{"compound": "gas-phase reaction Al(CH3CH(CH2)CH3)2(acac) → AlH(CH3CH(CH2)CH3)(acac) + CH3C(CH2)CH3", "system": "acac: acetylacetonate", "method": "transition-state theory on ωB97M-V//PBE0-D3(BJ) with Lindemann falloff", "remark": "this method missed its lab check on main-group rates", "log10 of the rate constant in s⁻¹ at 300 °C in 100 Pa of N₂": -5.2}
{"compound": "gas-phase reaction Al(CH3CH(CH2)CH3)2(acac) → Al(CH3CH(CH2)CH3)(acac)(CH3) + CH3CHCH2", "system": "acac: acetylacetonate", "method": "transition-state theory on ωB97M(2)//PBE0-D3(BJ) with Lindemann falloff", "remark": "the same calculation in ωB97M-V missed its lab check on main-group rates", "log10 of the rate constant in s⁻¹ at 300 °C in 100 Pa of N₂": -9.3}
{"compound": "gas-phase reaction SiH3CH2CHCH2 → CH3CHCH2 + SiH2", "method": "transition-state theory on ωB97M-V//PBE0-D3(BJ) with Lindemann falloff", "remark": "this method missed its lab check on main-group rates", "log10 of the rate constant in s⁻¹ at 300 °C in 100 Pa of N₂": -12.9}
{"compound": "amorphous sp²-bonded BN", "system": "reaction B-N + NH3 → B-NH2 + H-N of one molecule with one B-N bond, at one 1.47 Å bond picked as typical, with the attacked B bonded to 3 N, and the leaving N to 3 B at angles of 110° and 122° to the bond", "method": "transition-state theory on r2SCAN+rVV10", "remark": "not checked against measurements; the glass is a bond-switching model; other bonds change too; may be several orders of magnitude too high; includes the molecule's move from another atom, where it may react more easily; the attacked bond doesn't fully break; no tunnelling or back reaction", "common logarithm of the rate constant in s⁻¹ at T = 25 °C, given a molecule neighboring the bond": -22.3}
{"compound": "amorphous Al3O3N", "system": "reaction Al-O + H2O → Al-OH + H-O of one molecule with one Al-O bond, at one 1.85 Å bond picked for a low transition state, with the attacked Al bonded to 4 O and 1 N, and the leaving O to 3 Al at angles of 132° and 139° to the bond", "method": "transition-state theory on r2SCAN+rVV10", "remark": "not checked against measurements; a learned potential made the glass; other bonds change too; the search is unsure in glasses with a metal; includes the molecule's move from another atom, where it may react more easily; rough, as the saddle's unstable mode wasn't resolved; a higher saddle may lie on the way; no tunnelling or back reaction", "common logarithm of the rate constant in s⁻¹ at T = 400 °C, given a molecule neighboring the bond": 12.0, "common logarithm of the rate constant in s⁻¹ at T = 900 °C, given a molecule neighboring the bond": 12.3}
{"compound": "O out-diffusion at the Nb(110) surface", "system": "1.6 O nm⁻², initial state: lowest-energy site 2.15–4.3 Å deep, final state: lowest-energy site ≤ 2.15 Å deep", "method": "rev-vdW-DF2 + harmonic transition-state theory", "log₁₀ rate constant (s⁻¹) at 200 °C": -3.1, "log₁₀ rate constant (s⁻¹) at 300 °C": -0.3, "log₁₀ rate constant (s⁻¹) at 400 °C": 1.7}
{"compound": "H migration toward the Ni/Si-terminated (111) face of NiSi from just beneath it", "system": "axes b < a < c, 1.3 H atoms/nm², from its most stable site up to 2.15 Å deep to that on the surface, no tunneling", "method": "RPBE + harmonic transition-state theory on rescaled rev-vdW-DF2 geometries and vibrations", "remark": "not checked against measurements; a lower route may have been missed; almost no barrier, so only a formal rate", "log₁₀ rate constant (s⁻¹) at 200 °C": 13.0, "log₁₀ rate constant (s⁻¹) at 300 °C": 13.1, "log₁₀ rate constant (s⁻¹) at 400 °C": 13.1}
{"compound": "organosilicate glass (SiCOH) with CH2 as a quarter of its bridges (modelled as Si32C16O48H32)", "system": "reaction Si-O + H2 → Si-H + H-O of one molecule with one Si-O bond, at one 1.62 Å bond picked as typical, with the attacked Si bonded to 3 O and 1 C, and the leaving O to 2 Si at an angle of 138° to the bond", "method": "transition-state theory on r2SCAN+rVV10", "remark": "not checked against measurements; the glass is a bond-switching model; may be several orders of magnitude too high; no tunnelling or back reaction", "common logarithm of the rate constant in s⁻¹ at T = 25 °C, given a molecule neighboring the bond": -38.4, "log10 of the rate in s⁻¹, normalized per bond, at the equilibrium gas loading for 1 bar and 25 °C": -43.5}
{"compound": "gas-phase reaction Si(CH3)3(N(C(CH3)(NCH3))(CH3)) → CH3NC(CH3)NCH2 + SiH(CH3)3", "method": "transition-state theory on ωB97M-V//PBE0-D3(BJ) with Lindemann falloff", "remark": "this method missed its lab check on main-group rates", "log10 of the rate constant in s⁻¹ at 300 °C in 100 Pa of N₂": -15.2}
{"compound": "C out-diffusion at the Rh(110) surface", "system": "1.6 C/nm², subsurface (≤ 2.15 Å deep) → surface, most stable site of each", "method": "RPBE + harmonic transition-state theory on rescaled rev-vdW-DF2 geometries and vibrations", "log₁₀ rate constant (s⁻¹) at 200 °C": 10.4, "log₁₀ rate constant (s⁻¹) at 300 °C": 10.9, "log₁₀ rate constant (s⁻¹) at 400 °C": 11.3}
{"compound": "the gas-phase reaction CH3NC(CH3)NCO → CH3NCCH2 + NHCO", "method": "transition-state theory on ωB97M-V with Lindemann falloff", "remark": "this method missed its lab check on main-group rates", "log10 of the rate constant in s⁻¹ at 300 °C in 100 Pa of N₂": -2.6}
{"compound": "outward transport of nitrogen atoms at the NiSi₂ (111) facet terminated by silicon", "system": "2.0 N/nm², subsurface (≤ 2.58 Å deep) → surface, most stable site of each", "method": "rev-vdW-DF2 + harmonic transition-state theory", "remark": "not checked against measurements; a whole plane shifted sideways, so it may depend on the slab's size", "log₁₀ rate constant (s⁻¹) at 200 °C": 5.5, "log₁₀ rate constant (s⁻¹) at 300 °C": 6.8, "log₁₀ rate constant (s⁻¹) at 400 °C": 7.7}